First-principles data

HSE06 run on Mn2FeGa [F-43m], -1% biaxial strain in the (001) plane finished: calculated band gap = 0.00 eV